Compound  Space group  Functional  Colour parameter L*  CIELAB a*  CIELAB b* (+ yellow, − blue)  Chroma C*
BaPdGa  C2/m  r²SCAN  81  1  15  15